Computed values

We ran transition-state theory on rev-vdW-DF2//r²SCAN+rVV10 (no better than guessing on published processes) on the initial uptake of MoCl5 with no inhibitor on bare WC(0001), ending in W versus amorphous SiO2 with 4.1 OH per nm² (precursor at 10 Pa) (remark: this method missed its lab check on sticking probabilities; first steps on ideal surfaces, not a film's selectivity; one patch of a glass that a learned potential made; the slab has a lower form; this approach missed its lab check on selectivity; uptake on SiO2 may be too low; uptake on WC(0001) may be too high) and found that its decimal log of the ratio of uptake rates on WC(0001) and on SiO2 at 250 °C is 2, its decimal log of the ratio of uptake rates on WC(0001) and on SiO2 at 400 °C is 2.5 and its decimal log of the ratio of uptake rates on WC(0001) and on SiO2 at 550 °C is 2.8.
We ran transition-state theory on HSE06-D3(BJ)//r²SCAN+rVV10 on the reaction Mo(CO)6 → Mo(CO)5* + CO at a full inhibitor layer of 2,2,6,6-tetramethyl-3,5-heptanedione (enol) (bound by Hthd + OH* → C11H19O2* + H2O; 1.8 per nm²) on OH-terminated amorphous Al2O3 (7.2 OH nm⁻²) (1.11 nm² cell, gas at 10 Pa) (remark: not checked against measurements; a structure isn't fully relaxed; from a constrained structure, not a true saddle; one patch of a glass that a learned potential made; the final products' energy is unknown; the slab has a lower form; with estimated vibrations) and found that its base-10 logarithm of the per-site net rate in s⁻¹ at 150 °C, assuming no competing reactions is -57.0, its base-10 logarithm of the per-site net rate in s⁻¹ at 250 °C, assuming no competing reactions is -46.2 and its base-10 logarithm of the per-site net rate in s⁻¹ at 350 °C, assuming no competing reactions is -38.8.